Simulation summary

- VH4O2I2 [No. 12]: PBEsol (remark: doubtful: a reported test of magnetic order or of stability may not show what is said of it) length of lattice vector a 9.666 angstrom, conventional unit cell angle β 114.2 degrees
- PbBiSbO6 [P312]: PBEsol bulk modulus B 93 GPa
- cubic perovskite SrFeO3 [No. 221]: PBEsol length of lattice vector a 3.787 angstrom [experiment: a = 3.869 Å (perovskite type)]
- alpha-CsReO4(001) surface [No. 141], slab thickness = 14.7 Å: r²SCAN γ_surf 0.15 J/m^2
- BaN6 [P21/m], (010) surface, 10.8 Å film: LAK ionization potential 5.48 eV
- CdZn2S3 [No. 186]: HSE06 computed widest band gap in the vicinity of the Fermi level 2.674 eV, computed occupied-unoccupied gap 2.674 eV
- TaPt2SSe5 [Cm], neutral Pt vacancy (next to 1 S and 5 Se), 36-atom cell: r²SCAN+D3(BJ) DOS within ~0.4 eV of EF 0.261 states/eV per atom
- Mn3Ir(111) surface [No. 221], slab thickness = 8.2 Å: LDA DOS within ~0.2 eV of EF 1.345 states/eV per atom
- YHBrI [No. 164], sheet, 3 ML: r²SCAN+D3(BJ) (remark: doubtful) electron affinity 2.67 eV
- Ag3TeS3 [No. 11]: HSE06 computed bandgap energy 0.00 eV
- Mn4FeNi5 [P2/m]: MEAM (force field) Voigt–Reuss–Hill shear modulus 59.12 GPa, Hill-averaged Young's modulus 158.0 GPa, ω_max(Γ) of the simulation cell 278.2 cm⁻¹, Voigt-Reuss-Hill Poisson ratio ν_VRH 0.337, longitudinal sound velocity vl (polycrystalline) 5.444 km/s, transverse sound velocity vt of the polycrystalline aggregate 2.702 km/s
- SrLa2Ag [No. 99], neutral Vac_La (next to 4 Ag, 8 La and 1 Sr), supercell of 32 atoms: MGGAC DOS within ~0.4 eV of EF 1.142 states/eV per atom
- durangite (NaAlAsO4F), (010) slab, slab thickness = 8.5 Å: PBEsol electron affinity 4.06 eV
- GaAl5N3P3 [No. 156], Sn_P (next to 4 Al), 1 of 12 replaced: r²SCAN+D3(BJ) (remark: doubtful) cell spin magnetic moment 0.000 μB, largest single-site spin moment (m_max) 0.000 μB
- IrBi2(110) surface [No. 12], slab thickness = 7.8 Å: HSE06 DOS within ~0.2 eV of EF 0.441 states/eV per atom
- PdNiF6 [R-3], (11-20) surface, 4.9 Å film: HISS largest single-site spin moment (m_max) 1.781 μB